DFT results

WSSe, bromine substitutional on sulfur (BrS) in a sheet, 1 out of 12 by PBE (remark: doubtful: it includes the strain energy of another functional's geometry) -> energy of substitution 2.1 eV
AuIn2 (space group Fm-3m), Ag substituting for Au, 1 in 8 by r²SCAN -> energy of substitution 0.8 eV
CoAg (space group R3̄m), nickel substitutional on silver (NiAg), 1 out of 16 by PBEsol -> energy of substitution -0.4 eV
CsCl-type ScAl, palladium substitutional on aluminum (PdAl), 1 out of 16 by SevenNet-0 (machine-learned potential) -> energy of substitution -0.9 eV
Ga₃AlAs₃Sb (space group Amm2), cadmium substitutional on aluminum (CdAl), 1 out of 4 by PET-MAD-S 1.6 (machine-learned potential) -> energy of substitution 0.8 eV
InAl2P2As (space group P3m1), Te substituting for As, 1 in 9 by MACE-MPA-0 (machine-learned potential) -> energy of substitution 0.2 eV
Ge₉Si (space group R3m), arsenic substitutional on germanium (AsGe) (site 4 of 9), 1 out of 36 by PET-MAD-S 1.6 (machine-learned potential) -> energy of substitution 0.4 eV
GaSc₂Al₃N₆ (space group Amm2), carbon substitutional on nitrogen (CN) (site 4 of 6), 1 out of 12 by PBE (remark: doubtful: it includes the strain energy of another functional's geometry) -> energy of substitution 3.7 eV
ZrWC₂ (space group R3̄m), vanadium substitutional on zirconium, 1 out of 7 by MACE-MPA-0 (machine-learned potential) -> energy of substitution 1.0 eV
BAlP₂ (space group P3m1), magnesium substitutional on aluminum (MgAl), 1 out of 9 by MACE-MPA-0+D3(BJ) (machine-learned potential) -> energy of substitution 0.6 eV
W2Mo5 (space group C2/m), Cr substituting for Mo (site 3 of 3), 1 in 20 by PET-OMat-S (machine-learned potential) -> energy of substitution 0.4 eV
AlN (space group F-43m), C substituting for N, 1 in 27 by MACE-MPA-0 (machine-learned potential) -> energy of substitution 3.6 eV